Simulation summary

DD-r2SCANH with spin-orbit coupling run on NbRhO4 (space group I4_1md) finished: calculated E_g = 2.3 eV